First-principles data

1. wurtzite-type GaN with lithium substituted on 4.17% and titanium on 8.33% of the cation sites, zero external stress, random alloy modelled by one Ga$_{42}$Ti$_{4}$Li$_{2}$N$_{48}$ SQS: r2SCAN meta-GGA (remark: the same calculation in r2SCAN+rVV10 missed its lab check) optical permittivity perpendicular to c 5.65, optical permittivity along c 5.83
2. wz-Ga$_{0.75}$Sc$_{0.25}$N with a cation-site Al concentration of 50%, zero external stress, random alloy modelled by one Al$_{24}$Sc$_{12}$Ga$_{12}$N$_{48}$ SQS: DFT (PBEsol) (remark: the same calculation in r2SCAN+rVV10 missed its lab check) optical permittivity perpendicular to c 5.50, optical permittivity along c 5.74
3. wz-GaN with a cation-site Sc concentration of 58.3%, zero external stress, random alloy modelled by one Sc$_{28}$Ga$_{20}$N$_{48}$ SQS: r2SCAN meta-GGA (remark: the same calculation in r2SCAN+rVV10 missed its lab check) optical permittivity perpendicular to c 5.98, optical permittivity along c 6.27
4. wurtzite ZnO with Li on 25% of the cation sites and Sc on 25% of the cation sites, stress-free, one quasi-random Zn24Li12Sc12O48 cell: r2SCAN+rVV10 (remark: this method missed its lab check) optical permittivity perpendicular to c 3.78, optical permittivity along c 3.88
5. wurtzite-type AlN with calcium substituted on 8.33% and zirconium on 8.33% of the cation sites, (0001) growth plane, +2% biaxial strain, disorder represented by a single quasi-random Al$_{40}$Ca$_{4}$Zr$_{4}$N$_{48}$ supercell: DFT (PBEsol) (remark: the same calculation in r2SCAN+rVV10 missed its lab check) optical permittivity perpendicular to c 5.15, optical permittivity along c 5.42
6. wz-AlN with a cation-site Gd concentration of 16.7%, (0001) growth plane, 0% biaxial strain, disorder represented by a single quasi-random Al$_{40}$Gd$_{8}$N$_{48}$ supercell: DFT (PBEsol) (remark: the same calculation in r2SCAN+rVV10 missed its lab check) optical permittivity perpendicular to c 5.29, optical permittivity along c 5.44
7. wz-GaN with a cation-site Sc concentration of 16.7%, (0001) growth plane, +3% biaxial strain, disorder represented by a single quasi-random Ga$_{40}$Sc$_{8}$N$_{48}$ supercell: DFT (PBEsol) (remark: the same calculation in r2SCAN+rVV10 missed its lab check) optical permittivity perpendicular to c 6.30, optical permittivity along c 6.40
8. AlN (wurtzite), Zr content 6.25% of cation sites, compensating cation vacancies 2.08% of cation sites, (0001) growth plane, +2% biaxial strain, disorder represented by a single quasi-random Al$_{44}$Zr$_{3}$N$_{48}$ supercell: DFT (PBEsol) (remark: the same calculation in r2SCAN+rVV10 missed its lab check) optical permittivity perpendicular to c 4.89, optical permittivity along c 5.14
9. wurtzite-type AlN with gallium substituted on 8.33% and gadolinium on 8.33% of the cation sites, zero external stress, random alloy modelled by one Al$_{40}$Ga$_{4}$Gd$_{4}$N$_{48}$ SQS: DFT (PBEsol) (remark: the same calculation in r2SCAN+rVV10 missed its lab check) optical permittivity perpendicular to c 5.06, optical permittivity along c 5.21
10. wurtzite-type AlN with calcium substituted on 8.33% and titanium on 8.33% of the cation sites, (0001) growth plane, +3% biaxial strain, disorder represented by a single quasi-random Al$_{40}$Ca$_{4}$Ti$_{4}$N$_{48}$ supercell: r2SCAN meta-GGA (remark: the same calculation in r2SCAN+rVV10 missed its lab check) optical permittivity perpendicular to c 4.78, optical permittivity along c 5.04
11. wurtzite GaN with Er on 25% of the cation sites, stress-free, one quasi-random Ga36Er12N48 cell: r2SCAN meta-GGA (remark: the same calculation in r2SCAN+rVV10 missed its lab check) optical permittivity perpendicular to c 5.82, optical permittivity along c 5.92
12. wurtzite AlN with Ca on 18.8% of the cation sites and compensating vacancies on 6.25% of the N sites, zero external stress, random alloy modelled by one Al$_{39}$Ca$_{9}$N$_{45}$ SQS: DFT (PBEsol) (remark: the same calculation in r2SCAN+rVV10 missed its lab check) optical permittivity perpendicular to c 5.23, optical permittivity along c 5.50